{"compound": "Ag3AuO2", "space_group": "#166", "method": "DFT-r2SCAN", "E_form [eV/atom]": -0.17}
{"compound": "BaAs2P", "space_group": "#12", "method": "PET-OMAD-S (machine-learned potential)", "E_form [eV/atom]": -0.64}
{"compound": "TaRh2Al", "space_group": "I4/mmm", "method": "DFT (LDA)", "remark": "doubtful: it includes the strain energy of another functional's geometry", "E_form [eV/atom]": -0.77}
{"compound": "GaAl2As2Sb", "space_group": "#156", "method": "PET-MAD-S 1.6 (machine-learned potential)", "E_form [eV/atom]": -0.41}
{"compound": "ordered W0.5Mo0.5SSe", "space_group": "#187", "method": "HSE06+D3(BJ)", "E_form [eV/atom]": -0.88}
{"compound": "YNi2Ge", "space_group": "#166", "method": "BLYP", "E_form [eV/atom]": -0.54}
{"compound": "MnCo2Pd", "space_group": "#99", "method": "vdW-DF-cx", "remark": "doubtful: it includes the strain energy of another functional's geometry", "E_form [eV/atom]": 0.07}
{"compound": "CaZrP2", "space_group": "#166", "method": "r2SCAN+SOC", "E_form [eV/atom]": -1.49}
{"compound": "K3InP2", "space_group": "#72", "method": "r2SCAN+D4+SOC", "E_form [eV/atom]": -0.51}
{"compound": "AuBiW2O8", "space_group": "P-1", "method": "DFT-HSE06", "E_form [eV/atom]": -1.60}
{"compound": "Co4Hf3V", "space_group": "#229", "method": "DFT-r2SCAN", "E_form [eV/atom]": -0.33}
{"compound": "half-Heusler HfIrSb", "space_group": "F-43m", "method": "DFT-r2SCAN", "E_form [eV/atom]": -1.07}
{"compound": "LaSc5N6", "space_group": "P-3m1", "method": "PET-MAD-S 1.6 (machine-learned potential)", "E_form [eV/atom]": -2.04}
{"compound": "Ag3SeO4F", "space_group": "P-43m", "method": "rSCAN", "E_form [eV/atom]": -0.69}
{"compound": "Cd2HgSTe2", "space_group": "#44", "method": "PET-MAD-S 1.6 (machine-learned potential)", "E_form [eV/atom]": -0.47}
{"compound": "SrNiCuZn", "space_group": "#160", "method": "rVV10", "E_form [eV/atom]": -0.21}
{"compound": "ZnFeP2O7", "space_group": "P1", "method": "DFT-PBEsol", "E_form [eV/atom]": -1.90}
{"compound": "HfIrRhNi", "space_group": "#47", "method": "SevenNet-l3i5 (machine-learned potential)", "E_form [eV/atom]": -0.70}
{"compound": "MgYAu2Ga2", "space_group": "P-3m1", "method": "DFT-PBEsol", "E_form [eV/atom]": -0.67}
{"compound": "ZnCdSSe", "space_group": "Cm", "method": "PET-OMat-S (machine-learned potential)", "E_form [eV/atom]": -0.68}
{"compound": "ordered Cd0.25Zn0.75O", "space_group": "#115", "method": "RPA@r2SCAN", "E_form [eV/atom]": -1.57}
{"compound": "BaCu2SiS3Se", "space_group": "P1", "method": "LAK", "remark": "doubtful: it includes the strain energy of another functional's geometry", "E_form [eV/atom]": -1.07}
{"compound": "SnTeS4", "space_group": "#10", "method": "HSE06+D3(BJ)", "E_form [eV/atom]": -0.26}
{"compound": "CaLa2AlO", "space_group": "#123", "method": "AM05", "E_form [eV/atom]": -1.32}
{"compound": "ordered CdSe0.5S0.5", "space_group": "#12", "method": "rVV10", "remark": "doubtful: it includes the strain energy of another functional's geometry", "E_form [eV/atom]": -0.53}
{"compound": "Hg3SSe2", "space_group": "#36", "method": "optPBE-vdW", "E_form [eV/atom]": -0.12}
{"compound": "Ti3Pd", "space_group": "Pm-3n", "method": "SCAN+rVV10", "E_form [eV/atom]": -0.45}
{"compound": "IrCuZnSn", "space_group": "#119", "method": "DFT-HSE06", "E_form [eV/atom]": -0.17}
{"compound": "ordered Cs2CdSn0.5Si0.5", "space_group": "#38", "method": "PET-OMat-S (machine-learned potential)", "E_form [eV/atom]": -0.12}
{"compound": "NaBiF4", "space_group": "#141", "method": "SevenNet-l3i5 (machine-learned potential)", "E_form [eV/atom]": -2.64}
{"compound": "NaClF", "space_group": "I4/mmm", "method": "DFT-HSE06", "E_form [eV/atom]": -1.81}
{"compound": "LaPt", "space_group": "#194", "method": "rSCAN", "E_form [eV/atom]": -1.22, "expt.": "LaPt (Cmcm): formation enthalpy -199 kJ/mol (298 K, high temperature calorimetry)"}